{"compound": "As1 In1 Sr1", "space_group": "No. 156", "method": "PBEsol", "elastic constant C13 [GPa]": 27.39, "elastic constant C33 [GPa]": 48.02, "elastic constant C44 [GPa]": 27.72, "Poisson's ratio (Hill average)": 0.263, "longitudinal speed of sound in a polycrystal [km/s]": 3.599, "transverse speed of sound in a polycrystal [km/s]": 2.042}
{"compound": "Hf1 S4 Sr2", "space_group": "No. 139", "method": "PBEsol", "elastic constant C13 [GPa]": 34.73, "elastic constant C33 [GPa]": 127.2, "elastic constant C44 [GPa]": 23.87, "median energy of the optical transitions [eV]": 4.333, "Poisson's ratio (Hill average)": 0.292, "longitudinal speed of sound in a polycrystal [km/s]": 4.891}